First-principles data

At the RPBE on rescaled r2SCAN geometries level, He trapped at a vacancy of Al in Al3Sc (Pm-3m) (He next to 8 Al and 4 Sc, including the vacancy's formation, He taken from He gas, removed Al referred to the pure element) (remark: not checked against measurements) shows a solution energy (without zero-point energy) of 2.70 eV and a solution energy (with zero-point energy from r2SCAN) of 2.76 eV.
At the r2SCAN meta-GGA level, an extra In atom in organosilicate glass (SiCOH) with one methyl group to each Si (charge +1, Fermi level at mid-gap, mean over cells' lowest sites) (remark: not checked against measurements; the glass is a bond-switching model) shows a solution energy (against bulk In) of 1.20 eV and a solution energy (against a free In atom) of -1.19 eV.
According to DD-PBE0 on r2SCAN geometries, an extra Ga atom in porous organosilicate glass (SiCOH) with two methyl groups to three Si (q = 0, ensemble mean over amorphous models, lowest-energy site in each) (remark: not checked against measurements; the glass is a bond-switching model) has a solution energy (against a free Ga atom) of -0.19 eV.
According to r2SCAN+rVV10 on rescaled r2SCAN geometries, O trapped at a vacancy of Si in CoSi (P213) (O next to 1 Si and 3 Co, including the vacancy's formation, O taken from O2 gas, removed Si referred to the pure element) (remark: not checked against measurements) has a solution energy (without zero-point energy) of 1.90 eV and a solution energy (with zero-point energy from r2SCAN) of 1.94 eV.
According to optB86b-vdW on r2SCAN geometries, a Si-for-C substitution (Si_{C}) in vanadium aluminum carbide V2AlC (P6_3/mmc, hexagonal) (remark: not checked against measurements) has a solution energy (against bulk Si and diamond) of 3.97 eV.
According to r2SCAN meta-GGA, an extra Sb atom in organosilicate glass (SiCOH) with two methyl groups to three Si (charge +2, Fermi level at mid-gap, mean over cells' lowest sites) (remark: not checked against measurements; the glass is a bond-switching model) has a solution energy (against bulk Sb) of 5.64 eV and a solution energy (against a free Sb atom) of 3.10 eV.
According to PBEsol on r2SCAN geometries, a Mn-for-Al substitution (MnAl) in titanium aluminum nitride TiAlN2 (I4_1/amd, tetragonal) (ordered phase of the alloy) (remark: not checked against measurements) has a solution energy (against bulk Mn and bulk Al) of 1.90 eV.
At the PBEsol on rescaled r2SCAN geometries level, interstitial F (F_{i}) in CuAl2 intermetallic (I4/mcm, tetragonal) (lowest-energy site, F coordinated by 2 Al, relative to gas-phase F2) (remark: not checked against measurements) shows a solution energy (without zero-point energy) of -2.88 eV and a solution energy (with zero-point energy from r2SCAN) of -2.85 eV.
At the PBEsol on r2SCAN geometries level, Ca_i in a-C:H with 36 at.% H (q = 0, ensemble mean over amorphous models, lowest-energy site in each) (remark: not checked against measurements; the glass is a bond-switching model; the glass settled further in some cells; charge or spin leaves the guest in some cells) shows a solution energy (against bulk Ca) of 0.45 eV and a solution energy (against a free Ca atom) of -1.66 eV.
At the r2SCAN meta-GGA level, an extra Ga atom in amorphous phosphosilicate with eight Si per P (q = +3, midgap Fermi level, mean over the most stable site in each supercell) (remark: not checked against measurements; the glass is a bond-switching model) shows a solution energy (against bulk Ga) of 5.25 eV and a solution energy (against a free Ga atom) of 2.41 eV.
According to r2SCAN meta-GGA, interstitial Al in a-SiCN:H with 39 at.% H (q = 0, ensemble mean over amorphous models, lowest-energy site in each) (remark: not checked against measurements; the glass is a bond-switching model; charge or spin leaves the guest in some cells) has a solution energy (against bulk Al) of 0.73 eV and a solution energy (against a free Al atom) of -2.86 eV.
According to r2SCAN meta-GGA, interstitial F in RuAl (Pm-3m) (most stable site, F next to 2 Al and 2 Ru, F taken from HF with release of H2) (remark: not checked against measurements) has a solution energy (without zero-point energy) of 3.70 eV and a solution energy (with zero-point energy) of 3.65 eV.